Simulation summary

| Formula | Symmetry | System | Functional | Remark | Result | expt. |
|---|---|---|---|---|---|---|
| Na2La2Ti3O10 | I4/mmm | - | SevenNet-l3i5+D3(BJ) (machine-learned potential) | - | formation energy per atom -3.09 eV per atom | - |
| t-hafnium oxide | - | - | DFT-r2SCAN | - | ε(0) 116.2 | HfO2 (phase not stated): static permittivity = 25 (gate dielectric) |
| MoC (molybdenum monocarbide) | P6₃/mmc, #194 | fixed MoN cell | DFT-PBE | - | average nearest-neighbor distance ⟨d_NN⟩ 2.179 Å; average nearest-neighbor distance at the 6-coordinate C site 2.179 Å | - |
| Hf2Ti3SiCN3 | Imm2 | - | PET-MAD-S 1.6 (machine-learned potential) | - | wavenumber of the lowest-lying optical phonon at the Brillouin zone centre (negative if imaginary) 42.36 cm-1 | - |
| Bi₄Mn₂MgCa | Pmm2, #25 | at 2 GPa | DFT-PBEsol | doubtful | electronic density of states near the Fermi level (within about 0.2 eV) 0.503 states/eV per atom | - |
| NbCrS₄ | - | two-dimensional structure | DFT-PBE | - | electronic density of states near the Fermi level (within about 0.2 eV) 0.360 states/eV per atom; highest spin moment of any atom 0.862 μ_B | - |
| L12 Mg3In | Pm-3m | - | DFT-PBE | - | electronic density of states near the Fermi level (within about 0.2 eV) 0.401 states/eV per atom; Fermi-surface average of v_F 10.58 10⁵ m/s | - |
| GaSbSe₂Te | R3m, #160 | - | MACE-MPA-0+D3(BJ) (machine-learned potential) | doubtful: the cell is unstable against strain in DFT | elastic modulus C11 54.20 GPa; elastic modulus C12 60.13 GPa; elastic modulus C13 27.55 GPa; elastic modulus C33 53.34 GPa; elastic modulus C44 1.12 GPa | - |
| ordered W₀.₅Mo₀.₅O₃ | P4mm, #99 | (001) in-plane biaxial strain of -2% | MACE-MPA-0 (machine-learned potential) | - | cell volume per atom 14.3 Å³ per atom | - |
| ordered Mo₀.₅W₀.₅N | P-6m2, #187 | P-6m2 site ordering, fraction of unlike pairs = 25% | DFT-r2SCAN | - | cell volume per atom 10.2 Å³ per atom | - |
| B₃As₂Sb | P3m1, #156 | - | DFT-PBE | - | cell volume per atom 15.4 Å³ per atom | - |
| SnTiCd₂O₆ | R3, #146 | (0001) in-plane biaxial strain of -0.8% | DFT-PBEsol | - | cell volume per atom 12.3 Å³ per atom | - |
| FeGaIn₂Te₆ | P-6m2, #187 | - | r2SCAN+rVV10 | - | electronic density of states near the Fermi level (within about 0.2 eV) 0.441 states/eV per atom; spin polarization ratio near the Fermi energy 4.13 %; highest spin moment of any atom 2.818 μ_B | - |
| Na5FBr4 | I4/mmm | - | DFT-PBEsol | - | D_calc 2.952 g/cc; average nearest-neighbor distance ⟨d_NN⟩ 2.646 Å; cell length a 9.462 Å; length of lattice vector c 5.699 Å; Na-site bond distance averaged over the first neighbor shell 2.824 Å | - |
| NbWGeSi3 | Cm | at 8 GPa | DFT-PBE | - | computed energy gap 0.00 eV | - |
| BiAgO₂ | C2/m, #12 | under uniaxial strain of -1.2% in the [001] direction | DFT-PBEsol | - | longest Ag–neighbour distance in the first coordination sphere 2.041 Å; mean transverse strain ε_trans 0.366 % | - |
| PdIn | Pm-3m | - | WC | without LO-TO splitting | highest-frequency Γ mode without LO–TO splitting 147 cm-1 | - |
| WHfO₄ | Cmmm, #65 | - | BLYP | - | electronic density of states near the Fermi level (within about 0.2 eV) 0.829 states/eV per atom | - |
| InBAsSb | R3m, #160 | - | PET-MAD-S 1.6 (machine-learned potential) | - | wavenumber of the lowest-lying optical phonon at the Brillouin zone centre (negative if imaginary) 62.62 cm-1 | - |
| GaAuSeTe | P-6m2, #187 | - | PBE+D3 | - | cell volume per atom 28.6 Å³ per atom | - |
| WMo | Cmmm | +3% biaxial strain in the (010) plane | DFT (LDA) | - | cell length a 3.223 Å; b lattice parameter 4.310 Å; length of lattice vector c 4.565 Å; D_calc 14.66 g/cc; average nearest-neighbor distance ⟨d_NN⟩ 2.691 Å; shortest bond length from Mo to its first coordination sphere 2.691 Å | - |
| MoFeSn | P63/mmc | - | WC | - | electronic density of states near the Fermi level (within about 0.2 eV) 0.865 states/eV per atom; highest spin moment of any atom 1.932 μ_B | - |
| BiTiO₃ | Pm-3m, #221 | - | DFT-r2SCAN | - | cell length a 3.938 Å; D_calc 8.287 g/cc; average nearest-neighbor distance ⟨d_NN⟩ 2.132 Å | - |
| TaNbS8 | P422 | - | DFT-PBEsol | - | formation energy per atom -0.68 eV per atom | - |